Simulation summary

Compound & Case & Method & Remark & Harmonic vibrational frequency [cm⁻¹] & Harmonic wavenumber after deuteration (H → D) [cm⁻¹] \\
\hline
amorphous SiO2 with 4.1 OH/nm² & band of the Hf-N stretch of N bonded to two C and Hf (mixed with the skeletal bend at N bonded to two C and Hf; the 3rd highest in wavenumber of 3 such; one mode per cell) at the reacting site after the step O-H* + Hf(NEtMe)4 → O-Hf(NEtMe)3* + HNEtMe, in-plane cell area of 1.5 nm² & r²SCAN+rVV10 & such values missed their lab check in r2SCAN+rVV10; one small patch, and a learned potential made the glass; the product may have lower forms & 497 & 448 \\